{"compound": "dicobalt hexacarbonyl tert-butylacetylene adsorbed on α-quartz SiO2(0001) with 9.7 geminal silanols per nm²", "system": "coverage 0.70 × 10¹⁴ cm⁻², molecular state", "method": "ωB97M-V//r²SCAN+rVV10", "remark": "the same calculation in r2SCAN+rVV10 missed its lab check", "binding energy to the surface (negative if bound) [eV]": -0.85}